At the r2SCAN+rVV10 level, MgZnIn2 (P4/mmm) shows a density of 6.36 g/cm³, an energy above competing phases of 85 meV/atom, a cohesive energy of 2.21 eV/atom and a states at Fermi level of 0.34 per eV per atom.

At the r2SCAN meta-GGA level, LaIrPt2Si (P4mm) shows a density of 13.48 g/cm³, a cohesive energy of 6.46 eV/atom and a states at Fermi level of 0.169 per eV per atom.